We ran DFT (r2SCAN) on Hf on La's site next to Sr on La's site in hexagonal La2O3 (space group P-3m1) (charge -2, on the O site with 4 La at 2.37 to 2.45 Å, atom: O with 1 Hf at 2.16 Å, 3 La at 2.59 to 2.79 Å and 1 Sr at 2.88 Å, 2.2 Å from the defect) and found that its ground-state Bader charge of O is -1.43 e and its change in O Bader charge relative to the perfect crystal is 0.01 e.
When La on Al's site next to a vacancy of Al in alpha-Al2O3 (space group R-3c) (charge -3) is calculated with DFT (r2SCAN), the Bader charge on a single O atom at 2.8 Å from the defect centre is -1.67 e, the Bader charge on a single O atom at 2.9 Å from the defect centre is -1.52 e, the Bader charge on a single O atom at 3.1 Å from the defect centre is -1.64 e, the Bader charge on a single O atom at 3.5 Å from the defect centre is -1.64 e, the Bader charge on a single O atom at 4.0 Å from the defect centre is -1.60 e and the Bader charge on a single O atom at 4.2 Å from the defect centre is -1.64 e.
We ran DFT (r2SCAN) on an interstitial nitrogen atom paired with a zirconium substitutional on hafnium in monoclinic hafnium oxide (space group P2₁/c, monoclinic) (charge state +3) and found that its Bader charge on a single O atom at 2.3 Å from the defect centre is -1.34 e, its Bader charge on a single O atom at 3.3 Å from the defect centre is -1.34 e, its Bader charge on a single Hf atom at 3.3 Å from the defect centre is 2.66 e, its Bader charge on a single O atom at 3.4 Å from the defect centre is -1.34 e, its Bader charge on a single Hf atom at 3.5 Å from the defect centre is 2.67 e and its Bader charge on a single Hf atom at 3.6 Å from the defect centre is 2.64 e.